Computed values

With HSE06, we obtain for RbS<sub>2</sub>Tb (space group R-3m, rhombohedral) (remark: 4f levels left out) a calculated least direct gap of 3.91 eV and a calculated band gap with spin-orbit coupling of 3.15 eV.
With r²SCAN0, we obtain for BeAl15Hf7AsO40 (space group P1) a net magnetic moment of 0.0 μB per atom.
Calculations on As<sub>4</sub>CsGa<sub>6</sub>Ge<sub>7</sub>Rb<sub>2</sub> (space group F-43m, cubic) with r²SCAN+rVV10 yield a formation energy of -0.3 eV per atom.
Calculations on BCuIr<sub>2</sub>(1 1 0) surface (space group Cmcm, orthorhombic) with r2SCAN yield a surface energy of 2.2 J/m².
With HSEsol, we obtain for LiO<sub>5</sub>Sr<sub>2</sub>Ta (space group Imma, orthorhombic) a calculated band gap of 2.4 eV.
Calculations on Nd4CuAl3O12 (space group P-1) with r2SCAN yield a volume of 11 Å³ per atom.
Calculations on Ga<sub>2</sub>MoZn (space group I4/mmm, tetragonal) with r2SCAN yield a net magnetic moment of 0.0 μB per atom.
With r²SCAN+rVV10, we obtain for Tl2SnTe5 (space group I4/mcm) a mean surface energy of the equilibrium shape of 0.35 J/m², a share of the equilibrium shape on its main form of face of 29 %, a flatness of the equilibrium shape of 1, an elongation of the equilibrium shape of 1.64, a sphericity of the equilibrium shape of 0.93 and a formation energy of a 5 nm particle of -0.143 eV per atom.
With r2SCAN, we obtain for Sc2Co3Al (space group P63/mmc) a volume of 15 Å³ per atom.
Calculations on PtGeSe4 (space group P2/m) with r²SCAN+D4 yield a volume of 22 Å³ per atom.
Calculations on Os<sub>6</sub>Sc<sub>9</sub>Te<sub>2</sub> (space group P4mm, tetragonal) with r2SCAN yield a volume of 20 Å³ per atom.
Calculations on BaBeCa<sub>7</sub>Mn<sub>15</sub>P<sub>16</sub> (space group P3m1, trigonal) with r2SCAN yield a density of 3.68 g/cm³, an energy above competing phases of 30 meV/atom and a cohesive energy of 4.03 eV/atom.
With r2SCAN, we obtain for Mg<sub>3</sub>Ni<sub>4</sub>O<sub>24</sub>ScTi<sub>8</sub> (space group R3, rhombohedral) a volume of 10 Å³ per atom.
Calculations on N<sub>18</sub>Ta<sub>3</sub>W<sub>8</sub> (space group Amm2, orthorhombic) with r2SCAN yield a net magnetic moment of 0.0 μB per atom.
With r²SCAN+rVV10, we obtain for MoN<sub>4</sub>Si<sub>2</sub>(0001) surface (space group P6<sub>3</sub>/mmc, hexagonal) an ionization potential of 5.4 eV.
With PBEsol, we obtain for SSc<sub>2</sub>Si (space group P6<sub>3</sub>/mmc, hexagonal) a density of 3.36 g/cm³, an energy above competing phases of 165 meV/atom and a states at Fermi level of 0.51 per eV per atom.
With r2SCAN, we obtain for CCaLa<sub>2</sub>O<sub>6</sub> (space group P-62m, hexagonal) a formation energy of -3.0 eV per atom.
With r2SCAN, we obtain for AlB<sub>2</sub>Ir<sub>5</sub>Mg<sub>2</sub> (space group P4/mbm, tetragonal) a shear modulus of 125 GPa and a Young's modulus of 318 GPa.
Calculations on BeAl2SnAs4 (space group Pmn21) with r²SCAN+rVV10 yield a bulk modulus of 73 GPa.
With r²SCAN+rVV10, we obtain for CaO<sub>3</sub>Sr<sub>2</sub> (space group Fddd, orthorhombic) a net magnetic moment of 0.0 μB per atom.
With r²SCAN+rVV10, we obtain for GaS<sub>12</sub>Se<sub>6</sub>TaW<sub>8</sub> (space group P6<sub>3</sub>/mmc, hexagonal) a mean surface energy of the equilibrium shape of 0.37 J/m², a share of the equilibrium shape on its main form of face of 82 %, a flatness of the equilibrium shape of 8.18 and an elongation of the equilibrium shape of 1.
With DD-RSH-CAM with spin-orbit coupling, we obtain for As<sub>4</sub>S<sub>4</sub> (space group C2/c, monoclinic) a calculated band gap of 2.8 eV. In the lab, As4S4 (realgar, P21/c) shows an optical gap of 2.4 eV (photoconductivity).
With HSE06, we obtain for CaO<sub>3</sub>Si (space group Cmcm, orthorhombic) a calculated least direct gap of 6.47 eV.
Calculations on Pt<sub>5</sub>Te<sub>7</sub> (space group P3m1, trigonal) with r²SCAN+D4 yield a net magnetic moment of 0.0 μB per atom.
Calculations on MgHfN2 (space group I41/amd) with r2SCAN yield a density of 8.61 g/cm³, an energy above competing phases of -156 meV/atom and a cohesive energy of 6.13 eV/atom.
Calculations on Mn<sub>2</sub>N<sub>9</sub>Ni<sub>2</sub>Th<sub>5</sub>(0 0 1) surface (space group Immm, orthorhombic) with r²SCAN+rVV10 yield a work function of 2.1 eV.
Calculations on Rb2Hf6C3O6 (space group P21/c) with r2SCAN yield a formation energy of -2.3 eV per atom.
Calculations on BaNiO3 (space group R-3m, #166) with r2SCAN yield a bulk modulus of 108 GPa.
With RPBE, we obtain for NiPd<sub>2</sub>(0001) surface (space group P-3m1, trigonal) (slab: large) an adsorption energy of H by RPBE of -0.16 eV, an adsorption energy of S by RPBE of -0.70 eV and an adsorption energy of H less that of S by RPBE of 0.54 eV.
With G0W0@r²SCAN, we obtain for ClO<sub>4</sub>Rb (space group P2<sub>1</sub>/m, monoclinic) a calculated band gap by G0W0 of 10.01 eV.
Calculations on Ge<sub>15</sub>Mg<sub>21</sub>Sr<sub>5</sub> (space group P4/m, tetragonal) with r2SCAN yield a net magnetic moment of 0.0 μB per atom.
With HSE06, we obtain for monazite-type AsLaO<sub>4</sub> a net magnetic moment of 0.0 μB per atom.